r²SCAN run on sillenite Bi12SiO20 finished: density ρ = 9.08 g/cm³, energy relative to competing phases = -13 meV per atom, energy of cohesion = 4.16 eV atom⁻¹ [experiment: density 9.2 g/cm³ (sillenite)]
HSE06+D3 run on CaAl2Se4 [R-3m] finished: ΔEf = -1.3 eV atom⁻¹